DFT results

Compound  Case  Functional  Remark  Result
gas-phase ion-pair formation e⁻ + VO(OiPr)3 → VO(OiPr)2⁻ + OiPr⁺ (rearranged) + e⁻  -  r²SCAN-D4//ωB97X-D3(BJ)  not checked against measurements  thermochemical threshold energy at 0 K 8.65 eV
reaction Mo(C6H6)* → Mo(cyclo[CCHCHCHCHCH])* + H* on Si-terminated tetragonal MoSi2(112)  -  harmonic transition-state theory on r²SCAN+rVV10//rev-vdW-DF2  the same calculation in rev-vdW-DF2 missed its lab check on barriers  log10 of the forward rate constant in s⁻¹ (200 °C) -6.7; log10 of the forward rate constant in s⁻¹ (300 °C) -3.2; log10 of the forward rate constant in s⁻¹ (400 °C) -0.8; log10 of the backward rate constant in s⁻¹ (300 °C, per site at unit coverages) -5.7
CH$_3$CH(CH$_3$)O* dissociation to CH$_3$C(CH$_3$)O* + H* at the (111) surface of copper  -  harmonic transition-state theory on RPBE//rev-vdW-DF2  -  log10 of the forward rate constant in s⁻¹ (200 °C) 3.0; log10 of the forward rate constant in s⁻¹ (300 °C) 4.9; log10 of the forward rate constant in s⁻¹ (400 °C) 6.2; log10 of the backward rate constant in s⁻¹ (300 °C, per site at unit coverages) 4.0
(000$\bar{1}$) face of 4H-SiC terminated by hydrogen  neutral S atom on C's site, 0.98 nm² supercell  r²SCAN+rVV10  includes a rearrangement of the surface; its k-points omit Γ, so the gap may be too wide  highest occupied level of the slab (with S in the third atomic layer, relative to vacuum) -1.77 eV; lowest unoccupied level of the slab (with S in the third atomic layer, relative to vacuum) -0.73 eV; highest occupied level of the slab (with S in the fifth atomic layer, relative to vacuum) -1.67 eV; lowest unoccupied level of the slab (with S in the fifth atomic layer, relative to vacuum) -0.93 eV
gas-phase dissociative ionization e⁻ + TeCl(NEtMe) → TeCl + NEtMe⁺ (rearranged) + 2 e⁻  -  r²SCAN-D4//ωB97X-D3(BJ)  not checked against measurements  thermochemical threshold energy at 0 K 7.14 eV
[TeO(OH)$_5$]⁻ in aqueous solution  six-coordinate octahedral, total spin 0  ωB97M-V/SMD//B3LYP-D4 with no outer waters  -  intrinsic atomic orbital charge on Te 2.78 e; mean intrinsic atomic orbital charge per hydroxide ligand -0.52 e; intrinsic atomic orbital charge on the oxo ligand -1.17 e; intrinsic atomic orbital charge on the most positive H 0.404 e
amorphous InGaZnO4 with 6.9 OH per nm²  reaction O-ZnEt* + H2O → O-Zn(OH)* + C2H6 (co-reactant's ligand exchange; following O-H* + ZnEt2 → O-ZnEt* + C2H6; the grafted Zn is bonded to two O of the surface), 1.16 nm² cell  RPBE//r²SCAN+rVV10  r2SCAN+rVV10 missed its lab check on barriers; one patch of a glass that a learned potential made; the barrier may be largely the molecule's release from another site  activation barrier (from the adsorbed state) 1.86 eV; transition-state energy (relative to the separated reactants) 1.65 eV; reverse barrier (from the adsorbed products) 1.20 eV
Si(001)-2×1 with H termination  reaction SiH3CH3(g) + H* → SiH2CH3* + H2(g) (exchange with a surface group; the two bonds swap partners) at a surface Ge atom next to Ge, 2.36 nm² supercell  HSE06-D3(BJ)//r²SCAN+rVV10 with a CCSD(T) cluster correction  not checked against measurements  adsorption energy before reaction (negative if bound) -0.31 eV; reaction energy (from the separated reactants to the separated products) -0.33 eV; reaction energy (from the separated reactants to the adsorbed products, before desorption) -0.37 eV; desorption energy of the gaseous product 0.04 eV
rhenium-doped 2H-MoSe$_2$ (P63/mmc) at a doping level of 3.2×10²⁰ atoms/cm³ (2% Mo-site substitution)  non-SOC calculation, bulk layered phase, ordered array of charge-neutral dopants, undoped lattice constants from r2SCAN+rVV10  LAK on r²SCAN+rVV10 geometries  not checked against measurements  shift of the valence band edge on doping (aligned at the host's cores) -0.018 eV; spectral weight kept by the valence band edge 99 %; share of the valence band edge on Re 1.0 %; spin splitting of the valence band edge (minority minus majority) 0.015 eV; shift of the conduction band edge on doping (aligned at the host's cores) -0.028 eV; spectral weight kept by the conduction band edge 91 %
Si(100)-(2×1):Cl with one Cl per dimer atom  Si2H6 adsorbed, 1.18 nm² supercell  optB88-vdW//r²SCAN+rVV10  not checked against measurements; a lower, reacted state exists  molecular adsorption energy (negative if bound) -0.33 eV
amorphous In-Ga-Zn-O (In:Ga:Zn = 1:2:1)  In atom (neighbours O at 2.03, 2.12, 2.19 and 2.20 Å; nearest metal Ga at 3.16 Å; 3.3 Å from the defect) with the most spin in its sphere at an O vacancy holding one H (charge 0; as H on metal; the missing O was bonded to 1 In and 2 Ga; nearest metals Ga at 1.9 Å, In at 2.1 Å, Ga at 2.6 Å, Zn at 2.7 Å and In at 3.3 Å)  LAK on r²SCAN geometries  not checked against measurements; a learned potential made the glass; the isotropic part lacks core polarization; this form is never the stable one in HSE06  isotropic ¹¹⁵In hyperfine coupling 2115 MHz; principal ¹¹⁵In hyperfine value (smallest in size) 2023 MHz; principal ¹¹⁵In hyperfine value (middle in size) 2024 MHz; principal ¹¹⁵In hyperfine value (largest in size) 2296 MHz
free-standing (110) film of 8 cation layers cut from zinc blende (F-43m) ZnO  indices based on a 4.5 × 4.5 × 4.5 Å unit cell, bare surfaces  one-shot HSE06 on r²SCAN+rVV10 orbitals and geometries  not checked against measurements; the k-mesh can miss a band edge  electron affinity (from the bulk band edge, mean of both faces) 4.83 eV
Pbcn SnO$_2$ (001) slab model (α-PbO$_2$ prototype, 5 cation layers, no substrate)  indices based on a 4.7 × 5.7 × 5.2 Å unit cell, bare surfaces  r²SCAN+rVV10  not checked against measurements  effective coordination number in cation layer 1 (counted from the surface, mean of both faces) 4.8; effective coordination number in cation layer 2 (counted from the surface, mean of both faces) 6.0; effective coordination number in cation layer 3 (counted from the surface, mean of both faces) 6.0
SiO2 on Si0.75Ge0.25(110) strained to Si  O atom (bonded to 2 Si at 1.60 to 1.61 Å with an angle of 166°; 2.5 Å from the defect's centre; 0.4 Å into the amorphous SiO2 from the interface) at interstitial O (charge 0; 0.3 Å into the Si0.75Ge0.25 from the interface) in a stack  HSE06 ΔSCF  atoms' shifts narrowly missed their lab check; one small model of the interface  core-level O 1s binding-energy shift (relative to the mean line inside the amorphous SiO2 without the defect) -0.80 eV
isolated neutral Cl–Mo atom pair  lowest state found, referenced to the free atoms  scalar-relativistic PBE0  not checked against measurements  interaction energy (2 Å apart) -2.932 eV
HF-induced Ge–H bond breaking in the SiGe model cluster GeH$_2$(SiH$_3$)–H in water  1 M etchant, +3 explicit H2O, direct reaction, no adduct formed  B3LYP-D4/C-PCM  this method missed its lab check; ωB97M-V's barriers for Ge and SiGe are far above those from measured etch rates  Gibbs energy rise at 25 °C (between the two points that set ωB97M-V's barrier) 145.6 kJ/mol